DFT results

## ZnBe2S3 in Fdd2
DFT (r2SCAN) results
average Bader volume of Zn: 12.5 Å^3
average Bader volume of Be: 2.0 Å^3
average Bader volume of S: 26.5 Å^3